First-principles data

ordered NiSi$_{0.25}$Ge$_{0.75}$ (Pm), -0.75% biaxial strain in the (010) plane by SevenNet-l3i5 (machine-learned potential) → E$_{strained}$ − E$_{unstrained}$ 0.474 meV per atom, mean in-plane stress σ$_∥$ (positive = tensile) -0.784 GPa